Simulation summary

Within r²SCAN, YCrNpO6 (P-31c) is found to have an ab-plane effective electron mass of 5.6 m₀ and a c-axis electron effective mass of 15 m₀.
Y2MgS4 (yttrium magnesium sulfide) (Cmc21) was studied in r²SCAN, where its electron mass parallel to the a-axis equals 0.33 m₀, its electron m* (∥ b) equals 0.66 m₀ and its c-axis electron effective mass equals 0.87 m₀.
Within r2SCAN+rVV10, C14H15NOS (Pc) is found to have an electron m* (∥ b) of 1.4 m₀, a c-axis electron effective mass of 3.6 m₀ and an electron mass parallel to the a-axis of 22 m₀.
C6H16Cl2N2Pd (Cc) was studied in r2SCAN+rVV10, where its electron effective mass at 3° from the a axis equals 1.8 m₀, its electron m* (∥ b) equals 9.6 m₀ and its m_e* at 3° from the ab-plane normal equals 35 m₀.
Within r²SCAN, BaY2Ge3O10 (P21/m) is found to have an electron effective mass at 4° from the a axis of 0.45 m₀, an electron m* (∥ b) of 0.48 m₀ and a m_e* at 4° from the ab-plane normal of 0.51 m₀.
Within r2SCAN+rVV10, C24H16Cd2N14O6 (P-1) is found to have an effective mass m_n* for electrons 5° away from the c axis of 6.5 m₀ and an electron effective mass at 7° from the a axis of 16 m₀.
Within r2SCAN+rVV10, CsRb2Ba2Br7 (cesium rubidium barium bromide) (Imm2) is found to have an electron mass parallel to the a-axis of 0.47 m₀, a c-axis electron effective mass of 0.47 m₀ and an electron m* (∥ b) of 0.49 m₀.
Within r²SCAN, YAgGe2S6 (C2/c) is found to have an electron effective mass at 17° from the normal to the bc plane of 0.63 m₀, an electron m* (∥ b) of 1.4 m₀ and an effective mass m_n* for electrons 17° away from the c axis of 2.8 m₀.
Within r2SCAN+rVV10, Tl3Nd2ErSe6 (thallium neodymium erbium selenide) (C2/m) is found to have an electron effective mass at 2° from the a axis of 0.52 m₀, an electron m* (∥ b) of 0.69 m₀ and a m_e* at 2° from the ab-plane normal of 4.2 m₀.
CsRbGeO2S (C2/m) was studied in r²SCAN, where its effective mass m_n* for electrons 4° away from the c axis equals 0.31 m₀, its electron effective mass at 4° from the normal to the bc plane equals 0.51 m₀ and its electron m* (∥ b) equals 0.52 m₀.
LiPb2BiSe4 (lithium lead bismuth selenide) (P2/m) was studied in r2SCAN+rVV10, where its electron effective mass m_e* at 2° to [101] equals 0.095 m₀, its electron m* (∥ b) equals 0.10 m₀ and its electron effective mass m_e* at 3° to [10−1] equals 0.41 m₀.
Within r2SCAN+rVV10, Rb3PaS4 (rubidium protactinium sulfide) (Cmmm) is found to have a c-axis electron effective mass of 2.9 m₀ and an electron mass parallel to the a-axis of 37 m₀.
SrVF6 (P-1) was studied in r2SCAN+U, where its effective mass m_n* for electrons 39° away from the c axis equals 6.5 m₀, its electron effective mass at 40° from the normal to the bc plane equals 8.2 m₀ and its effective mass of electrons at an angle of 11° to the crystallographic b axis equals 12 m₀.
Within r2SCAN+rVV10, Sr2AgUS5 (Cmc21) is found to have an electron mass parallel to the a-axis of 6.4 m₀ and a c-axis electron effective mass of 7.5 m₀.
Within r2SCAN+rVV10, C12H16FeN6O2S2 (P-1) is found to have an electron effective mass m_e* at 15° to [110] of 1.0 m₀ and an electron effective mass at 22° from the a axis of 3.3 m₀.
Rb3Pr3ZrS8 (rubidium praseodymium zirconium sulfide) (R-3m) was studied in r2SCAN+rVV10, where its ab-plane effective electron mass equals 0.52 m₀ and its c-axis electron effective mass equals 1.7 m₀.